Calculated properties

compound, case, theory, remark, result
"aqueous conversion of [Ru(C6H5O2)(H2O)4]²⁺ (octahedral, doublet, ligand bound by 1 phenolic O and 1 phenolic OH, protonated at coordinated phenolic O) to [Ru(C6H6O2)(OH)(H2O)4]²⁺ (octahedral, doublet, ligand bound by 1 phenolic OH, protonated at coordinated phenolic O and phenolic O)", "balanced by liquid water; ligand, in any protonation state: catecholate", r2SCAN-D4/SMD//B3LYP-D4 with no outer waters, not checked against measurements, Gibbs energy change under standard-state conditions at 25 °C 43.2 kJ/mol
the reaction H2O* + I* → HI* + OH* on Al/Co-terminated CoAl(110), -, RPBE//rev-vdW-DF2, -, activation barrier from reactants adsorbed at infinite separation 1.55 eV
"freestanding HfO2 membrane with (001) faces and 6 cation layers, derived from the polar oIII polymorph (Pca2_1)", "polar axis c, 1×2 cell, with 2 × (OH⁻ added on the positive face and H⁺ added on the negative face), doped with 1 Al for Hf and 1 F for O per 52 Å² cell, dopants in the middle layers", r2SCAN+rVV10, not checked against measurements, solution energy (taking up corundum and HF and giving off monoclinic HfO2 and H2O) 0.005 eV per Al
hydroxyl-covered monoclinic HfO2(-111) with OH densities of 2.3 nm⁻² (terminal) and 2.3 nm⁻² (bridging), "N atom (in C6H15HfN2; bonded to 2 C and Hf, and to Hf of the surface; N-C 1.46 to 1.49 Å, N-Hf 2.15 Å, N-surface Hf 2.27 Å) of the adsorbed product of the step O-Hf(NEtMe)3* → O-Hf(NEtMe)(NMeCHMe)* + HNEtMe (earlier: Hf(NEtMe)4 binds at O-H and loses NEtMe as HNEtMe), 0.76 nm⁻² coverage", HSE06 ΔSCF on r2SCAN+rVV10 geometries, "its lab check passed, but had no case like this; the product may have lower forms", "N 1s binding energy (referenced to the vacuum level of the adsorbate-free surface, calibrated to one measured line) 402.80 eV"
amorphous InGaZnO4 with a surface OH density of 6.9 nm⁻², "N atom (in H8NSi3; bonded to 3 Si) of reacted trisilylamine (split into H8NSi3 (on O) and H (on Ga)), 0.86 nm⁻² coverage", r2SCAN on r2SCAN+rVV10 geometries, "one small patch, and a learned potential made the glass; the surface is metastable, as it has a lower form; other products may be lower", "ground-state q_Bader(N) -2.31 e; N Bader charge (core-hole state, incl. hole charge) -1.73 e; extra electrons in the adsorbate's Bader volumes with the core hole relative to the ground state (overestimate of charge transfer) 0.12"
gaseous AlCl(OiPr), name: chloro(isopropoxo)aluminium, ωB97M-V//ωB97X-D3(BJ), not checked against measurements, vertical ionization energy 8.26 eV; first adiabatic ionization energy (cation relaxes to a rearranged structure) 6.93 eV; vertical electron affinity (VEA) 1.47 eV; adiabatic electron affinity EA_ad 2.09 eV; VDE of the anion 2.56 eV
gas-phase reaction GeH3(OEt) → GeH4 + MeCHO, -, transition-state theory on r2SCAN-D4//PBE0-D3(BJ), not checked against measurements, log10 of the HPL rate constant k∞ in s⁻¹ at 200 °C -14.7; log10 of the HPL rate constant k∞ in s⁻¹ at 300 °C -9.8; log10 of the HPL rate constant k∞ in s⁻¹ at 400 °C -6.3
Ti substituting for Zr in a stack of orthorhombic Hf0.5Zr0.5O2 sandwiched between TiN(111) electrodes, "site 2.8 Å from the electrode's outer plane (interface 1), 6 O neighbours, 6.3×10¹³ /cm²", r²SCAN, one site in one model; includes another atom's leaving its site, "number of electrons transferred from the defect to the electrode (Bader) -0.08; closest-neighbor bond length of the Ti atom, to O 1.93 Å; Bader charge on Ti 1.82 e"
"reaction Si(GeH3)2(SiH3)-H + F⁻ (Si-H cleavage, aqueous, SiGe cluster model)", "associative pathway, 3 additional explicit waters, etchant concentration 1 mol/L", r2SCAN-D4/SMD//B3LYP-D4, this method missed its lab check; the change with temperature is unreliable, log10(k_Eyring/s⁻¹) per bond at 80 °C with 1 mol/L etchant -5.5
TaCl5 on N-terminated ε-TaN(10-11), -, r2SCAN+rVV10//rev-vdW-DF2, the same calculation in rev-vdW-DF2 missed its lab check, "E_ads (negative if bound) -4.55 eV; formation energy, ΔE_form, using solid Ta, HCl gas and H2 gas as references -8.72 eV"
N2 adsorbed on TiN(100) exposing both N and Ti atoms, -, r2SCAN+rVV10//rev-vdW-DF2, the same calculation in rev-vdW-DF2 missed its lab check, E_ads (negative if bound) -0.54 eV; E_form using NH3 gas and H2 gas as references 1.45 eV
the reaction NH3* → NH2* + H* on Rh(111), -, rev-vdW-DF2, this method missed its lab check, activation barrier relative to the adsorbed reactant 1.37 eV; energy of the activated complex relative to the reactant in the gas phase 0.23 eV
tellurium atom replacing sulfur in a free-standing 1T-ZrS2 monolayer, -, dielectric-dependent range-separated hybrid r2SCAN, -, q at E_F = E_VBM + E_g/2 0.00 e; highest accessible stable charge state q 2 e; most negative stable charge state 0.00 e
reaction of adsorbed Si3H8 with adsorbed Cl to form adsorbed SiH3SiH2SiH2 and adsorbed HCl on the Si-terminated (110) facet of Mo3Si, -, optB88-vdW//rev-vdW-DF2, the same calculation in rev-vdW-DF2 missed its lab check, activation barrier from reactants adsorbed at infinite separation 1.22 eV
"Ge(111), with one Cl on each top Ge atom", "etch step (*Ge)3GeCl + NH3(g) → (*Ge)3Ge(NH2) + HCl(g) (NH3 replacing Cl), 1.25 nm² cell", transition-state theory on HSE06-D3(BJ)//r2SCAN+rVV10, r2SCAN+rVV10 missed its lab check on barriers; other bonds change too, decadic logarithm of the barrier-crossing frequency per vacant site in s⁻¹ from the gas at 1 Torr and 25 °C -7.5; decadic logarithm of the barrier-crossing frequency per vacant site in s⁻¹ from the gas at 1 Torr and 250 °C -3.6; decadic logarithm of the barrier-crossing frequency per vacant site in s⁻¹ from the gas at 1 Torr and 600 °C -1.4; base-10 logarithm of the first-order rate constant in s⁻¹ for reaction of the adsorbed reactant at 25 °C -0.9
Mo(NH)F4* dissociation to MoNF4* and H* on the Mo/N termination of β-Mo2N(001), -, harmonic transition-state theory on r2SCAN+rVV10//rev-vdW-DF2, the same calculation in rev-vdW-DF2 missed its lab check on barriers, log10 of the forward rate constant in s⁻¹ at 200 °C 0.1; log10 of the forward rate constant in s⁻¹ at 300 °C 2.5; log10 of the forward rate constant in s⁻¹ at 400 °C 4.1; log10 of the backward rate constant in site⁻¹ s⁻¹ at 300 °C and unit coverages 2.4